Computed values

| Crystal | Symmetry | Case | observed | Functional | Remark | Result |
|---|---|---|---|---|---|---|
| TiGeSi(110) surface | Fdd2, #43 | d_slab = 6.4 Å | - | PBEsol | - | density of states within about 0.2 eV of the Fermi level 0.664 states/eV per atom |
| FeNi3B4 | Pm, #6 | neutral interstitial O, 32-site supercell, all Δμ = 0 relative to the elemental phases | - | r²SCAN | doubtful: it includes the strain energy of another functional's geometry | defect formation energy 2.82 eV |
| tungsten phosphide(11-20) surface | P-6m2, #187 | d_slab = 9.6 Å | - | PBE | - | density of states within about 0.2 eV of the Fermi level 0.728 states/eV per atom |
| Cd4SSeTe2 | Pmm2, #25 | - | - | MACE-MPA-0 (machine-learned potential) | - | bulk modulus 39 GPa |
| Al2TeSe | - | Sb at the Se position in a sheet, on 1 of 9 sublattice sites | - | PBEsol | doubtful | ionization potential 5.17 eV |
| ThCr2Si2-type SrCo2P2 | I4/mmm | (101) surface, 7.1 Å film | - | PBEsol | - | work function 4.22 eV |
| Cd3HgSe4 | P-43m, #215 | - | - | PBE | - | volume 30.1 Å³ per atom |
| Hf2ZrS6 | P-31m | sheet, 1 layer | - | LDA | - | ionization potential 6.51 eV |
| KLiBi2O6 | R32, #155 | - | - | WC | doubtful: it includes the strain energy of another functional's geometry | energy of mixing from LiBiO3 and KBiO3 in the R-3c structure 66.41 meV/atom |
| rock-salt RbF | Fm-3m | (001) surface, 11.5 Å film | bulk RbF (Fm-3m): band gap 10.4 eV | HSE06 | - | computed band gap 6.49 eV |
| BaHfN2(11-20) surface | R3m, #160 | d_slab = 5.5 Å | - | optB88-vdW | - | electron affinity 2.14 eV |
| NiBi2 | C2/m | (001) surface, 21.8 Å film | - | PBEsol | - | density of states within about 0.2 eV of the Fermi level 0.523 states/eV per atom |